β-Ga2O3 (C2/m), Be on Ga's site next to F on O's site, charge +1, spin 1/2, on the Ga site with 4 O at a mean 1.84 Å and the O site with 3 Ga at a mean 1.91 Å, about C1 symmetry, nucleus: Ga with 4 O at 1.81 to 1.93 Å, 1.93 Å from the atom with the most spin / DFT-HSE06 / quadrupole coupling eQVzz/h of ⁶⁹Ga: 30.7 MHz / field-gradient asymmetry η: 0.89 / net spin on the atom (in its Voronoi cell): -0.007 electrons / net s spin on the atom (in its PAW sphere): -0.004 electrons / net p spin on the atom (in its PAW sphere): -0.009 electrons / net d spin on the atom (in its PAW sphere): 0.003 electrons
wurtzite gallium(III) nitride (P63mc), pair made of a Ga vacancy and Sc at the Ga position (VGa–ScGa), charge -2, spin 1/2, about C1 symmetry, nucleus: Ga with 4 N at 1.92 to 1.96 Å, 1.92 Å from the atom with the most spin, the lower in isotropic coupling's size of 2 such / r²SCAN on HSE06 geometries / quadrupole coupling eQVzz/h of ⁶⁹Ga: 14.1 MHz / net spin on the atom (in its Voronoi cell): -0.007 electrons